Calculations on LiAsF4 (C2/m) with PBE+D3(BJ) yield a bulk elastic modulus of 24 GPa. With PBEsol, we obtain for In2GaAlO6 (P-6m2) a bulk elastic modulus of 192 GPa. Calculations on Al (Fm-3m) with PBE yield a bulk elastic modulus of 82 GPa. When it is measured, the bulk modulus is 70 GPa (approximate). With PBEsol, we obtain for BaCaTi2O6 (Fm-3m) a bulk elastic modulus of 184 GPa. Calculations on CoCu2 (I4/mmm) with MACE-MPA-0 (machine-learned potential) yield a bulk elastic modulus of 147 GPa. Calculations on Al5P2As2Sb (Imm2) with PBEsol yield a bulk elastic modulus of 73 GPa. With PBE, we obtain for wurtzite zinc(II) selenide a bulk elastic modulus of 57 GPa. As measured, ZnSe (zincblende, F-43m) has a bulk modulus of 62.4 GPa. Calculations on copper (Fm-3m) with PBEsol yield a bulk elastic modulus of 166 GPa. Experimentally, Cu (Fm-3m) has a bulk modulus of 137.8 GPa. Calculations on cubic perovskite AlBiO3 (Pm-3m) with r²SCAN yield a bulk elastic modulus of 211 GPa. With EAM (force field), we obtain for WMo3 (Pmma) a bulk elastic modulus of 283 GPa. With PBEsol, we obtain for Na3BiSe4 (I-43m) a bulk elastic modulus of 21 GPa. Calculations on B2 LuMg (Pm-3m) with PBE yield a bulk elastic modulus of 45 GPa. With MACE-MPA-0 (machine-learned potential), we obtain for TaNiSi2 (Pmn21) a bulk elastic modulus of 214 GPa. Calculations on AuNi3Sn4 (P2/m) with PW91 yield a bulk elastic modulus of 105 GPa. With MACE-MPA-0 (machine-learned potential), we obtain for CdMnSeTe (I-4m2) (remark: not the ground state) a bulk elastic modulus of 39 GPa. Calculations on SnSi4C5 (P3m1) with PET-OMat-S (machine-learned potential) yield a bulk elastic modulus of 179 GPa. Calculations on CsRbI2 (P-3m1) with PBE yield a bulk elastic modulus of 12 GPa. With MACE-MPA-0 (machine-learned potential), we obtain for Ti2Nb5 (C2/m) a bulk elastic modulus of 137 GPa. Calculations on chromium metal (Im-3m) with MACE-MPA-0 (machine-learned potential) yield a bulk elastic modulus of 202 GPa. When it is measured, the bulk modulus is 160 GPa (bcc). Calculations on TiMoN2 (P-6) with PET-OMat-S (machine-learned potential) yield a bulk elastic modulus of 276 GPa. Calculations on TiNbC2 (P4/mmm) with PBE yield a bulk elastic modulus of 278 GPa. Calculations on Ag3Bi2AsSe6 (P-3m1) with PET-MAD-S 1.6 (machine-learned potential) yield a bulk elastic modulus of 60 GPa. With MACE-MPA-0 (machine-learned potential), we obtain for Ba2LaNbO6 (C2/m) a bulk elastic modulus of 119 GPa. With PBEsol, we obtain for Li2InPb (Fm-3m) a bulk elastic modulus of 38 GPa.